Simulation summary

Calculations on PbSnS3 (space group C2/m) with hybrid DFT (HSE06) yield an energy of formation of -0.37 eV/atom.

Calculations on Sn3PbTe4 (space group Pm-3m) with WC yield an energy of formation of -0.33 eV/atom.

With hybrid DFT (HSE06), we obtain for La2ScAu (space group P4mm) (remark: doubtful: it relaxed to a cell whose proportions differ from the given one's by over 8%) an energy of formation of -0.38 eV/atom.

With TM, we obtain for BaSrNi2O6 (space group Fm-3m) (remark: doubtful) an energy of formation of -1.64 eV/atom.

With r2SCAN+rVV10, we obtain for HgCd3S2Se2 (space group R3m) (remark: doubtful: it includes the strain energy of another functional's geometry) an energy of formation of -0.62 eV/atom.

With hybrid DFT (HSE06), we obtain for Ti4CN3 (space group R-3m) (remark: doubtful: it includes the strain energy of another functional's geometry) an energy of formation of -1.66 eV/atom.

With DFT-PBEsol, we obtain for Hf2ZrTi6CN2 (space group Cm) an energy of formation of -0.90 eV/atom.

Calculations on Cu2InGaO4 (space group P-6m2) with DFT (r2SCAN) yield an energy of formation of -1.36 eV/atom.

Calculations on Zr2PtS6 (space group P-3m1) with rVV10 yield an energy of formation of -1.29 eV/atom.

With MS0, we obtain for CsRb2GaF6 (space group P-1) (remark: doubtful: it includes the strain energy of another functional's geometry) an energy of formation of -2.82 eV/atom.

With LAK, we obtain for Ge4PbC3 (space group P3m1) (remark: doubtful: it includes the strain energy of another functional's geometry) an energy of formation of 0.91 eV/atom.

Calculations on YLuZnIn (space group I4/mmm) with r2SCAN+rVV10+SOC yield an energy of formation of -0.50 eV/atom.

With optB88-vdW, we obtain for Pb6HgSe7 (space group I4/mmm) an energy of formation of -0.54 eV/atom.

With PBEsol+D3(BJ), we obtain for MgSb4O8 (space group P-1) (remark: doubtful: it includes the strain energy of another functional's geometry) an energy of formation of -1.53 eV/atom.

With WC, we obtain for Pt3Au2 (space group P-3m1) an energy of formation of 0.07 eV/atom.

With DFT (r2SCAN), we obtain for Mg2ZnCd3O6 (space group P1) an energy of formation of -1.79 eV/atom.